Simulation summary

* EuGe2-type barium disilicide, uniaxial strain ε = +1.2% along [0001]: r²SCAN avg. transverse strain ε$_{T}$ -0.196 %
* KIrS$_{2}$ in R3m, uniaxial strain ε = -1.5% along [0001]: r²SCAN lowest optical phonon frequency at Γ (imaginary shown as negative) 111.6 1/cm
* Sc$_{2}$PtPd in Fm$\bar{3}$m: LDA mean atomic volume 16.8 Å3/atom
* TaTi$_{2}$Ru in P4/mmm: WC (remark: doubtful: it includes the strain energy of another functional's geometry) formation energy -0.35 eV/atom